DFT results

HSE06 hybrid DFT run on Y2AgNi3Ge4 (space group C222) finished: electronic density of states near the Fermi level (within about 0.4 eV) = 0.331 states/eV per atom
r2SCAN meta-GGA run on Mg8N4H3F (space group R-3m) finished: average electron effective mass = 0.43 m₀